crystal; case; theory; remark; result
a-SiO2 (4.1 OH/nm²); "Mo atom (in C8H25MoN4; bonded to 4 N, and to 2 O of the surface) of reacted Mo(NMe2)4 (turned into C8H25MoN4 (with H from the slab, on O)), at a coverage of 0.69/nm²"; r2SCAN ΔSCF on r2SCAN+rVV10 geometries; "not checked against measurements; one small patch, and a learned potential made the glass; the surface is metastable, as it has a lower form; other products may be lower; less sure for a transition metal in a compound"; "core-level Mo 3d5/2 binding-energy shift (relative to Mo bonded to 4 N in gaseous Mo(NMe2)4) 0.34 eV; initial-state part of the Mo 3d5/2 shift (relative to Mo bonded to 4 N in gaseous Mo(NMe2)4) 0.99 eV; final-state (screening) part of the Mo 3d5/2 shift (relative to Mo bonded to 4 N in gaseous Mo(NMe2)4) -0.65 eV"
HfO2(-111) (monoclinic, fluorinated, F coverage 18.3 nm⁻²); Mo atom (bonded to 6 C) of intact adsorbed Mo(CO)6, at a coverage of 0.76/nm²; r2SCAN ΔSCF on r2SCAN+rVV10 geometries; "not checked against measurements; the surface is metastable, as it has a lower form; a bond of the surface opens; less sure for a transition metal in a compound"; "core-level Mo 3d5/2 binding-energy shift (relative to Mo bonded to 6 C in gaseous hexacarbonylmolybdenum) -0.10 eV; initial-state part of the Mo 3d5/2 shift (relative to Mo bonded to 6 C in gaseous hexacarbonylmolybdenum) 0.72 eV; final-state (screening) part of the Mo 3d5/2 shift (relative to Mo bonded to 6 C in gaseous hexacarbonylmolybdenum) -0.82 eV"